First-principles data

When CsZrIBr6 [P-1] is calculated with r2SCAN+rVV10, the calculated band gap Eg is 1.84 eV.

We ran r2SCAN on LiMg2In2 [Cmcm] and found that its heat of formation is -0.21 eV/atom.

When Rh2CuSb [Fm-3m] is calculated with r2SCAN+rVV10, the ρ is 11.22 g/cc, the energy relative to competing phases is 22 meV atom⁻¹, the atomization energy per atom is 4.95 eV/atom and the DOS(EF) is 0.67 per eV per atom.

When Na2Pt3Se4 [Fmmm] is calculated with r2SCAN+rVV10, the ρ is 7.76 g/cc, the atomization energy per atom is 4.07 eV/atom and the DOS(EF) is 0.047 per eV per atom.

In the lab, SrO (NaCl type, Fm-3m) shows a static permittivity of 13.2. When SrO [P63/mmc] is calculated with r2SCAN, the static εr is 14.9.

When YCd2 [P6/mmm] is calculated with r2SCAN, the largest atomic magnetic moment is 0.12 μB, the volume magnetization μ0M is 0.04 T, the magnitude of the spin polarization at the Fermi level is 25 % and the energetic preference for ferromagnetism over the lowest-lying alternative ordering is 4.8 meV per magnetic atom.

When NaCuTe [P-6m2] is calculated with HSE06, the calculated band gap Eg is 1.12 eV.

We ran r2SCAN on Na16PdO7 [Fm-3m] and found that its heat of formation is -1.11 eV/atom.